Simulation summary

orthorhombic SiCN2 (Pmn21), under biaxial strain of +1% in the (001) plane by r2SCAN => calculated band gap E_g 2.0 eV